First-principles data

compound	symmetry	method	shear modulus [GPa]	Young modulus [GPa]
SrPdCd$_2$	Cmcm	r2SCAN meta-GGA	20	53